First-principles data

Task: estimate the r²SCAN result for Zn₂PN₃ (No. 36) ((001)-plane biaxial strain: -1%).
Answer: strain energy 2.769 meV atom⁻¹ and average in-plane stress (tensile positive) -4.170 GPa

Q: What does GFN1-xTB (tight binding) give for ordered Ga₀.₂₅Al₀.₇₅As (No. 160) ((0001) plane strained biaxially by -3%, remaining dimensions unchanged)?
A: The strain energy is 21.21 meV atom⁻¹ and the average in-plane stress (tensile positive) is -5.491 GPa.

Q: What does CHGNet 0.3.0+D3(BJ) (machine-learned potential) give for ordered In₀.₇₅Al₀.₂₅P₀.₇₅As₀.₂₅ (No. 8) ((010)-plane biaxial strain: -1.2%)?
A: The strain energy is 0.832 meV atom⁻¹ and the average in-plane stress (tensile positive) is -0.362 GPa.

Task: estimate the r²SCAN result for Cs2PdF3Br (Amm2) (-2.25% biaxial strain in the (001) plane, other dimensions held).
Answer: strain energy 5.766 meV atom⁻¹ and average in-plane stress (tensile positive) -1.384 GPa

Task: estimate the PET-OMat-S (machine-learned potential) result for FeTi2Si2 (Immm) (+3% shear strain between [001] and [010]).
Answer: strain energy 4.679 meV atom⁻¹ and τ_shear 3.559 GPa

Q: What does LDA give for BaKP (No. 216) ((110)-plane biaxial strain: -1.2%)?
A: The strain energy is 1.491 meV atom⁻¹ and the average in-plane stress (tensile positive) is -0.585 GPa.

Task: estimate the PBEsol result for TlC₄O₂F₂ (No. 2) (uniaxially strained by -1.5% along [010]).
Answer: strain energy 0.169 meV atom⁻¹ and uniaxial stress (+ tensile, − compressive) -0.177 GPa

Task: estimate the PET-OMAD-S (machine-learned potential) result for ε-tantalum nitride (No. 189) (shear strain of +1.2% between the [1-100] and [11-20] directions).
Answer: strain energy 0.796 meV atom⁻¹ and τ_shear 1.819 GPa

Task: estimate the SevenNet-0 (machine-learned potential) result for GaZnAg₂Y₄ (No. 166) (shear strain of +2.25% between the [1-100] and [11-20] directions).
Answer: strain energy 0.591 meV atom⁻¹ and τ_shear 0.354 GPa

Task: estimate the PET-OMat-S (machine-learned potential) result for AuSrAs (No. 187) ((0001) plane strained biaxially by +2.4%, remaining dimensions unchanged).
Answer: strain energy 15.86 meV atom⁻¹ and average in-plane stress (tensile positive) 3.836 GPa

Q: What does MACE-MPA-0 (machine-learned potential) give for Fe₂YGe₂ (No. 139) ((001)-plane biaxial strain: +1.5%)?
A: The strain energy is 1.535 meV atom⁻¹ and the average in-plane stress (tensile positive) is 0.930 GPa.

Q: What does r²SCAN give for Pt7Pb (Fm-3m) (-2% biaxial strain in the (110) plane)?
A: The strain energy is 5.828 meV atom⁻¹ and the average in-plane stress (tensile positive) is -2.718 GPa.

Q: What does r²SCAN give for Cs4CdSc2Cl12 (R-3m) (+2.25% shear strain between [11-20] and [1-100])?
A: The strain energy is 0.617 meV atom⁻¹ and the τ_shear is 0.293 GPa.

Task: estimate the PET-OMAD-S (machine-learned potential) result for potassium hexabromoplatinate (No. 128) ((001) plane strained biaxially by +2.25%, remaining dimensions unchanged).
Answer: strain energy 2.252 meV atom⁻¹ and average in-plane stress (tensile positive) 0.509 GPa

Q: What does rev-vdW-DF2 give for SnAl₂CdO₆ (No. 164) ((0001)-plane biaxial strain: -1%)?
A: The strain energy is 1.130 meV atom⁻¹ and the average in-plane stress (tensile positive) is -1.803 GPa.

Q: What does PBEsol give for BeCdZnSe3 (Imm2) (-3.6% uniaxial strain along [010])?
A: The strain energy is 7.376 meV atom⁻¹ and the uniaxial stress (+ tensile, − compressive) is -2.943 GPa.